Calculated properties

Task: estimate the PET-OMAD-S (machine-learned potential) result for SnGeSSe (R3m, #160).
Answer: average volume per atom 22.8 Å^3/atom

Task: estimate the PBE result for neutral As$_{\mathrm{Ga}}$ in AlGa$_{2}$As$_{3}$ (Cm, #8) (30-atom simulation cell).
Answer: calculated occupied-unoccupied gap 0.531 eV

Q: What does PBE give for Ti$_{8}$C$_{5}$ (R$\bar{3}$m, #166)?
A: The near-Fermi-level density of states (DOS, window half-width ≈ 0.4 eV) is 0.509 states/eV per atom.

Task: estimate the MACE-MPA-0 (machine-learned potential) result for Ga$_{2}$In$_{3}$N$_{2}$As$_{3}$ (Cm, #8).
Answer: B$_{0}$ 68 GPa